Compound	Case	Functional	Remark	Interatomic distance from the attacked Sc center to the leaving-group O [Å]	r(Sc_attacked–O_molecule) [Å]	Distance of the transferred hydrogen atom from the molecule's oxygen atom [Å]	O(leaving)–H(transferred) distance [Å]
Sc2O3 with an amorphous structure	reaction Sc-O + H2O → Sc-OH + H-O of one molecule with one Sc-O bond, at one 2.02 Å bond picked for a low transition state, with the attacked Sc bonded to 6 O, and the leaving O to 3 Sc at angles of 98° and 123° to the bond, with the molecule beside it, before it reacts	r2SCAN+rVV10	a learned potential made the glass; other bonds change too	2.08	2.17	0.98	1.93